Task: estimate the r2SCAN result for PbPd₂Rh₂FeMn₂ in Pmmn, No. 59.
Answer: density 10.61 g/cm³, energy above competing phases 99 meV/atom, cohesive energy 4.42 eV/atom and states at Fermi level 0.35 per eV per atom

Task: estimate the PBEsol result for Y3GaTe2 in C2/m.
Answer: density 6.02 g/cm³, energy above competing phases 31 meV/atom and states at Fermi level 0.29 per eV per atom

Q: What does r2SCAN give for Ti₂HfC₂ in R-3m, No. 166?
A: The density is 7.53 g/cm³, the energy above competing phases is 71 meV/atom, the cohesive energy is 7.03 eV/atom and the states at Fermi level is 0.55 per eV per atom.

Task: estimate the r2SCAN result for RuFeP in P-62m, No. 189.
Answer: density 8.14 g/cm³, cohesive energy 5.19 eV/atom and states at Fermi level 0.362 per eV per atom

Task: estimate the r2SCAN result for In₄Rh₅Li in C2/m, No. 12.
Answer: density 10.27 g/cm³, energy above competing phases -7 meV/atom, cohesive energy 4.33 eV/atom and states at Fermi level 0.29 per eV per atom

Task: estimate the r2SCAN+rVV10 result for ReTl₇P₈O₁₆F₁₆ in C2/m, No. 12.
Answer: density 5.18 g/cm³, energy above competing phases 168 meV/atom and cohesive energy 4.49 eV/atom

Task: estimate the r2SCAN result for B6O3N4 in P31m.
Answer: density 2.25 g/cm³, energy above competing phases 15 meV/atom and cohesive energy 6.80 eV/atom

Task: estimate the r2SCAN+rVV10 result for RuC₁₆S₇F₄₈ in Cm, No. 8.
Answer: density 2.50 g/cm³, energy above competing phases 579 meV/atom and cohesive energy 3.85 eV/atom

Q: What does r2SCAN give for W₂UK₂O₁₀ in Pnma, No. 62?
A: The density is 6.01 g/cm³, the energy above competing phases is -9 meV/atom and the cohesive energy is 6.08 eV/atom.

Q: What does r2SCAN give for ReTi₁₅Mg₄N₂₀ in P4/m, No. 83?
A: The density is 5.61 g/cm³, the cohesive energy is 6.20 eV/atom and the states at Fermi level is 0.252 per eV per atom.

Task: estimate the r2SCAN+rVV10 result for BiSr₄LiTe₃ in Pnma, No. 62.
Answer: density 5.04 g/cm³, energy above competing phases 39 meV/atom and cohesive energy 3.81 eV/atom

Task: estimate the r2SCAN result for PtRhAs₄ in P2₁/c, No. 14.
Answer: density 9.27 g/cm³, energy above competing phases 69 meV/atom, cohesive energy 4.28 eV/atom and states at Fermi level 0.36 per eV per atom

Q: What does PBEsol give for palmierite-type Nb₂Ba₃O₈?
A: The density is 5.46 g/cm³ and the energy above competing phases is 41 meV/atom.

Q: What does r2SCAN give for Re₇Zr₂N₁₄ in Ama2, No. 40?
A: The density is 10.44 g/cm³, the energy above competing phases is -9 meV/atom, the cohesive energy is 6.20 eV/atom and the states at Fermi level is 0.10 per eV per atom.

Q: What does r2SCAN give for orthorhombic Y2TiO5 in Pnma?
A: The density is 4.74 g/cm³, the energy above competing phases is -20 meV/atom and the cohesive energy is 7.13 eV/atom.

Q: What does PBEsol give for PtPd₂Rh₄ in R-3m, No. 166?
A: The density is 13.87 g/cm³, the energy above competing phases is 32 meV/atom and the states at Fermi level is 1.60 per eV per atom.

Task: estimate the r2SCAN+rVV10 result for Nd₇B₈C₈TeSeS₃ in Aea2, No. 41.
Answer: density 5.89 g/cm³, energy above competing phases 28 meV/atom and states at Fermi level 0.10 per eV per atom

Task: estimate the r2SCAN result for La₂₄RaAs₂₃ in I422, No. 97.
Answer: density 6.74 g/cm³, energy above competing phases 322 meV/atom, cohesive energy 4.81 eV/atom and states at Fermi level 0.35 per eV per atom

Q: What does r2SCAN+rVV10 give for Mo₁₆V₁₆O₈₇Te in Cm, No. 8?
A: The density is 3.84 g/cm³, the energy above competing phases is 106 meV/atom and the cohesive energy is 5.72 eV/atom.

Q: What does r2SCAN give for Pd₃Hf₅ in P6₃/mcm, No. 193?
A: The density is 13.01 g/cm³, the energy above competing phases is 120 meV/atom, the cohesive energy is 5.95 eV/atom and the states at Fermi level is 1.04 per eV per atom.

Task: estimate the r2SCAN+U result for VCoO₄ in I4₁md, No. 109.
Answer: density 5.22 g/cm³ and energy above competing phases 75 meV/atom

Q: What does r2SCAN give for Ta₃Ti₁₀Sc₃Zn₈O₄₀ in Pm, No. 6?
A: The density is 5.05 g/cm³, the energy above competing phases is 41 meV/atom and the cohesive energy is 6.17 eV/atom.

Q: What does HSE06+D3 give for Mo₂SbAs₃Te₄ in P3m1, No. 156?
A: The density is 7.46 g/cm³ and the energy above competing phases is 131 meV/atom.

Task: estimate the r2SCAN result for SrLaSc3RuSn2 in P4/mmm.
Answer: density 5.39 g/cm³, energy above competing phases 1 meV/atom, cohesive energy 4.56 eV/atom and states at Fermi level 0.21 per eV per atom